1. CdZnSn2O6 [R3], R3 order with 54% unlike pairs: DFT (PBE) (remark: doubtful: it includes the strain energy of another functional's geometry) total energy with respect to the R3 configuration with 46% unlike-atom pairs 34.69 meV atom⁻¹